Computed values

Q: What does r²SCAN+rVV10 give for HgAs2 [P-3m1] (no spin)?
A: The ΔEf is 0.04 eV per atom.

Q: What does r²SCAN+rVV10 give for the (10-10) surface of ordered Mg0.2Zn0.8Te [P3m1]?
A: The semilocal IP is 5.46 eV and the electron affinity (semilocal DFT) is 3.63 eV.